O vacancy with added 2 H near the interface of SiO2 on Si0.75Ge0.25(110) strained to Si, 0.3 Å from interface 1 on the amorphous SiO₂ side / TASK (remark: one site in one model; one charge is only metastable; the passivant doesn't stay bonded at the defect; the same calculation in HSE06 missed its lab check) / transition level above valence band of Si0.75Ge0.25 (+2/0): -1.88 eV / transition level above valence band of Si0.75Ge0.25 (+1/0): -4.07 eV